First-principles data

C12H10N4O2 in C2/c by r²SCAN+rVV10 => distance to the next valence band 0.00 eV
Sc₄Cu₂AuZn in R-3m by r2SCAN => interband ε2 (3 eV) 8.8, interband ε2 (5 eV) 8.8
Y₆OsI₁₀ in P-1 by r²SCAN+rVV10 => electron density of states mass 6.9 m_e, effective density of conduction states at 300 K 4.5e+20 per cm³, distance to the next conduction band 0.62 eV, hole mass 2.1 m_e, hole density of states mass 3.8 m_e, effective density of valence states at 300 K 1.9e+20 per cm³
NaCoPuCl₆ in P-31c by r²SCAN+U => formation energy -1.88 eV/atom